Computed values

| Formula | Symmetry | System | Theory | Seebeck coefficient at 900 K (doping 1e+18 per cm³) [μV/K] | Seebeck coefficient at 900 K (doping 1e+19 per cm³) [μV/K] | Seebeck coefficient at 900 K (doping 1e+20 per cm³) [μV/K] | Seebeck coefficient at 900 K (doping 1e+21 per cm³) [μV/K] |
|---|---|---|---|---|---|---|---|
| lead zirconium oxide (PbZrO3) | Amm2 | holes | r²SCAN with spin–orbit coupling | 674 | 478 | 295 | 170 |